First-principles data

- orthorhombic Nb$_2$PS$_{10}$ (P2$_1$2$_1$2): HSE HSE06 mean in-plane hole mass 1.86 m₀